First-principles data

formula, symmetry, method, result
TiV2S4, C2/m, r²SCAN, resistivity times mean free path along worst axis 394 ×10⁻¹⁶ Ω m²
BaMg4In8, I4/mmm, r²SCAN, resistivity times mean free path along worst axis 15.2 ×10⁻¹⁶ Ω m²
Sr8Bi2Sb3, Cmmm, r2SCAN+rVV10, resistivity times mean free path along worst axis 113 ×10⁻¹⁶ Ω m²; spin polarisation of current 21 %
Y2Pd3Ge4, Cmce, r²SCAN, resistivity times mean free path along worst axis 24.2 ×10⁻¹⁶ Ω m²
Ti3CSb, Cmcm, r²SCAN, resistivity times mean free path along worst axis 30.0 ×10⁻¹⁶ Ω m²
Mo3PtB3, Cmcm, r²SCAN, resistivity times mean free path along worst axis 18.0 ×10⁻¹⁶ Ω m²
Zr2Al3, Fdd2, r²SCAN, resistivity times mean free path along worst axis 29.2 ×10⁻¹⁶ Ω m²
NiAuZn3, P21/m, r²SCAN, resistivity times mean free path along worst axis 16.0 ×10⁻¹⁶ Ω m²
Hf5Mn4Zn, P4/mmm, r²SCAN, resistivity times mean free path along worst axis 23.6 ×10⁻¹⁶ Ω m²; spin polarisation of current 5 %
Zr2CBi, R-3m, r²SCAN, resistivity times mean free path along worst axis 34.2 ×10⁻¹⁶ Ω m²
VCuZn6, Amm2, r²SCAN, resistivity times mean free path along worst axis 32.9 ×10⁻¹⁶ Ω m²
PrMgSn, I4/mmm, r²SCAN, resistivity times mean free path along worst axis 46.2 ×10⁻¹⁶ Ω m²
Sr3Ni2Cu4P6, Immm, r²SCAN, resistivity times mean free path along worst axis 25.3 ×10⁻¹⁶ Ω m²
SrRhGa2, R-3m, r²SCAN, resistivity times mean free path along worst axis 81.6 ×10⁻¹⁶ Ω m²
LaPdSn2, Cmcm, r²SCAN, resistivity times mean free path along worst axis 32.7 ×10⁻¹⁶ Ω m²
Ba3AgGa2, Cmmm, r²SCAN, resistivity times mean free path along worst axis 42.1 ×10⁻¹⁶ Ω m²